DFT results

At the RPBE level, N in an interstitial position in hexagonal cobalt (Co) (No. 194) (FM, p(NH3) = p(H2) = 1 bar, compound formation neglected) (remark: this method missed its lab check on heats of solution) shows a log10 of the nitrogen solubility (atoms per host atom) at 100 °C of -17.6, a log10 of the nitrogen solubility (atoms per host atom) at 400 °C of -9.2 and a log10 of the nitrogen solubility (atoms per host atom) at 800 °C of -5.1.
At the RPBE on rescaled r²SCAN geometries level, N trapped at a vacancy in Al (Fm-3m) (vacancies in equilibrium, under 1 bar of N2, if no compound forms) (remark: not checked against measurements; a site further from the vacancy may bind it more) shows a log10 of the nitrogen solubility (atoms per host atom) at 100 °C of -6.9, a log10 of the nitrogen solubility (atoms per host atom) at 400 °C of -5.2 and a log10 of the nitrogen solubility (atoms per host atom) at 800 °C of -4.4.
According to RPBE on rescaled r²SCAN geometries, the N–vacancy complex in cubic tungsten (W) (No. 229) (equilibrium vacancies, 1 bar NH3 + 1 bar H2, compound formation excluded) (remark: not checked against measurements) has a log10 of the nitrogen solubility (atoms per host atom) at 100 °C of -39.5, a log10 of the nitrogen solubility (atoms per host atom) at 400 °C of -21.0 and a log10 of the nitrogen solubility (atoms per host atom) at 800 °C of -12.3.
According to RPBE on rescaled r²SCAN geometries, N in an interstitial position in cubic tantalum carbide (TaC) (No. 225) (in equilibrium with NH3 and H2 at 1 bar each, compound phases excluded) (remark: not checked against measurements) has a log10 of the nitrogen solubility (atoms per host atom) at 100 °C of -63.4, a log10 of the nitrogen solubility (atoms per host atom) at 400 °C of -34.5 and a log10 of the nitrogen solubility (atoms per host atom) at 800 °C of -20.9.
At the r²SCAN+rVV10 on rescaled r²SCAN geometries level, the N–vacancy complex in cubic niobium (Nb) (No. 229) (exposed to N2 gas at 1 bar, equilibrium vacancy population, compound formation suppressed) (remark: not checked against measurements; beyond the dilute limit, so only a formal value) shows a log10 of the nitrogen solubility (atoms per host atom) at 100 °C of 1.3, a log10 of the nitrogen solubility (atoms per host atom) at 400 °C of -0.6 and a log10 of the nitrogen solubility (atoms per host atom) at 800 °C of -1.5.